First-principles data

Calculations on the gas-phase reaction Ir(acac) + NH$_3$ → IrH(acac)(NH$_2$) (acac: acetylacetonate) with CCSD(T)//ωB97X-D3(BJ) (remark: the same calculation in ωB97M-V missed its lab check on transition metals' reaction enthalpies) yield a molar reaction enthalpy Δ$_r$H at T = 298 K of -230.2 kJ mol⁻¹.